Calculated properties

r2SCAN+U predicts that nickel tellurite [No. 62] has a total magnetic moment per atom of 0.00 Bohr magnetons per atom.

strained cells' levels (r2SCAN, without spin-orbit coupling) predicts that RhSbTe [No. 198] (temperature: 600, bands: hse06, carriers: electrons, doping: 19) has a CBM deformation potential E_def of 2.4 eV.

Meep, on r2SCAN with the gap of HSE06 gives Mg4Ag3Li5Ge4Te16 [No. 81] a wire-grid polarizer extinction ratio at 248 nm of 59.4 dB and a wire grid polarizer transmission (248 nm) of 41 %.

r2SCAN gives the (0001) barium antimonate surface [No. 162] an ionization potential of 4.64 eV.